Computed values

crystal & symmetry & theory & result \\
\hline
PuSrCsCl$_6$ & P$\bar{3}$1c, no. 163 & r²SCAN+rVV10 shifted to the HSE06 gap & refractive index perpendicular to the c axis at 589 nm 1.58; refractive index n in the crystallographic c direction at λ = 589 nm 1.56 \\
PbLuCuS3 & Cmcm & r²SCAN shifted to the HSE06 gap + spin-orbit coupling & refractive index along the a axis at 589 nm 3.48; real part of the refractive index for E ∥ b at 589 nm 3.37; refractive index n in the crystallographic c direction at λ = 589 nm 3.28 \\
CaKAsI$_6$ & P312, no. 149 & r²SCAN+rVV10 shifted to the HSE06 gap & refractive index perpendicular to the c axis at 589 nm 2.45; refractive index n in the crystallographic c direction at λ = 589 nm 2.40 \\
InBiSr$_2$Te$_5$ & Cmc2$_1$, no. 36 & r²SCAN+rVV10 shifted to the HSE06 gap & refractive index along the a axis at 589 nm 4.67; real part of the refractive index for E ∥ b at 589 nm 3.65; refractive index n in the crystallographic c direction at λ = 589 nm 4.19 \\
Bi$_2$Se$_2$S & R3m, no. 160 & r²SCAN+rVV10 shifted to the HSE06 gap & refractive index perpendicular to the c axis at 589 nm 5.51; refractive index n in the crystallographic c direction at λ = 589 nm 4.93 \\
WMoSe3S & P-6m2 & r²SCAN shifted to the HSE06 gap + spin-orbit coupling & refractive index perpendicular to the c axis at 589 nm 4.81; refractive index n in the crystallographic c direction at λ = 589 nm 3.32 \\
ZrICl$_2$ & Cmcm, no. 63 & r²SCAN+rVV10 shifted to the HSE06 gap & refractive index along the a axis at 589 nm 1.96; real part of the refractive index for E ∥ b at 589 nm 2.23; refractive index n in the crystallographic c direction at λ = 589 nm 0.26 \\
PaCr$_2$IO$_8$ & Cmmm, no. 65 & r²SCAN shifted to the HSE06 gap & refractive index along the a axis at 589 nm 2.74; real part of the refractive index for E ∥ b at 589 nm 2.45; refractive index n in the crystallographic c direction at λ = 589 nm 2.63 \\
PaLiNaSe$_3$ & P2$_1$/m, no. 11 & r²SCAN+rVV10 shifted to the HSE06 gap & 589 nm refractive index along an indicatrix axis inclined at 29° to a 2.39; refractive index for 589 nm light polarised at an angle of 26° to the b-axis 2.60; n(589 nm) at 39° from c 2.65 \\
BiKCl$_4$ & C2/c, no. 15 & r²SCAN+rVV10 shifted to the HSE06 gap & n(589 nm) at 33° from c 1.86; 589 nm refractive index along an indicatrix axis inclined at 54° to a 1.90; real part of the refractive index for E ∥ b at 589 nm 1.91 \\
FeBaN$_3$ & Cmcm, no. 63 & r²SCAN shifted to the HSE06 gap & refractive index along the a axis at 589 nm 5.21; real part of the refractive index for E ∥ b at 589 nm 3.35; refractive index n in the crystallographic c direction at λ = 589 nm 3.22 \\
C$_{14}$H$_{15}$NO$_7$ & P2$_1$, no. 4 & r²SCAN+rVV10 shifted to the HSE06 gap & 589 nm refractive index along an indicatrix axis inclined at 42° to a 1.58; real part of the refractive index for E ∥ b at 589 nm 1.78; n(589 nm) at 48° from c 1.99 \\
CrIn$_3$O$_6$ & P2$_1$/c, no. 14 & r²SCAN+U shifted to the HSE06 gap & n(589 nm) at 20° from c 2.16; 589 nm refractive index along an indicatrix axis inclined at 14° to a 2.18; real part of the refractive index for E ∥ b at 589 nm 2.20 \\
UK$_2$Br$_5$ & Pnma, no. 62 & r²SCAN+U shifted to the HSE06 gap & refractive index along the a axis at 589 nm 1.86; real part of the refractive index for E ∥ b at 589 nm 1.87; refractive index n in the crystallographic c direction at λ = 589 nm 1.88 \\
C$_{10}$H$_{14}$CdN$_4$O$_4$ & P$\bar{1}$, no. 2 & r²SCAN+rVV10 shifted to the HSE06 gap & refractive index for 589 nm light polarised at an angle of 56° to the b-axis 1.52; n(589 nm) at 30° from c 1.75; 589 nm refractive index along an indicatrix axis inclined at 38° to a 1.78 \\
AcCa$_2$NaS$_4$ & P2/m, no. 10 & r²SCAN+rVV10 shifted to the HSE06 gap & 589 nm refractive index along an indicatrix axis inclined at 35° to a 2.23; real part of the refractive index for E ∥ b at 589 nm 2.25; n(589 nm) at 16° from c 2.28 \\